First-principles data

According to r2SCAN+rVV10, Pt3Te8 (R-3) has a theoretical Eg of 0.00 eV. At the DD-r2SCANH with spin-orbit coupling level, SiSeS (P21/c) shows a theoretical Eg of 4.38 eV. At the HSE06 hybrid DFT level, SrZnOTe (P63mc) shows a theoretical Eg of 2.89 eV. According to HSE06 hybrid DFT, Ag2CdSiTeS3 (Cm) has a theoretical Eg of 1.50 eV. At the HSE06 hybrid DFT level, Ho2CF2 (P-3m1) (remark: 4f levels left out) shows a theoretical Eg of 1.92 eV. According to G0W0 with spin-orbit coupling, ZnGaAlS4 (I-4) has a theoretical Eg of 4.55 eV. According to HSE06 hybrid DFT, KCdAs (P4/nmm) has a theoretical Eg of 0.89 eV. According to HSE06 hybrid DFT, CuMg2GaS4 (I-42m) has a theoretical Eg of 2.96 eV. At the an optimally tuned hybrid with spin-orbit coupling level, CaWO4 (I41/a) shows a theoretical Eg of 6.57 eV. At the r2SCAN meta-GGA level, Ga2S3 (R-3c) shows a theoretical Eg of 1.05 eV. Experiment gives Ga2S3 (α) an optical gap of 3.42 eV (77 K). According to DD-r2SCANH with spin-orbit coupling, Mg2Ga2Se5 (P-3m1) has a theoretical Eg of 1.52 eV. According to HSE06 hybrid DFT, Sr2Ca2Sb2O (I4/mmm) has a theoretical Eg of 1.43 eV. According to r2SCAN+rVV10, chalcopyrite ZnGeSb2 (I-42d) (remark: without spin-orbit coupling) has a theoretical Eg of 0.23 eV. According to r2SCAN+U, Rb2Cu9CdV6O26 (Pm) has a theoretical Eg of 1.62 eV. At the DD-r2SCANH with spin-orbit coupling level, Y2BeO4 (Pnma) shows a theoretical Eg of 7.12 eV. According to HSE06 hybrid DFT, Cd2Zn2TeSe3 (C2) has a theoretical Eg of 1.73 eV. At the B3LYP level, Cd4BeTe5 (I-4) shows a theoretical Eg of 1.95 eV. According to B3LYP, Cu2SiSe2S (Cmc21) has a theoretical Eg of 1.98 eV. According to r2SCANh, orthorhombic In2Mo3O12 has a theoretical Eg of 5.39 eV. According to DD-r2SCANH, NdTeF (P4/nmm) (remark: 4f levels left out) has a theoretical Eg of 1.39 eV. According to r2SCAN+rVV10, PdPtTe3 (R-3m) has a theoretical Eg of 0.00 eV. At the r2SCAN meta-GGA level, Pa3Ru7P4 (C2/m) shows a theoretical Eg of 0.00 eV. At the r2SCAN meta-GGA level, HfTiO4 (P21212) shows a theoretical Eg of 3.10 eV. Measurements on HfTiO4 (orthorhombic, Pbcn) find an optical gap of 3.42 eV (film, annealed, indirect allowed transition, XPS Hf:Ti 0.38:0.62, optical absorption). At the HSE06 hybrid DFT level, K2SO3 (P-3m1) shows a theoretical Eg of 6.40 eV.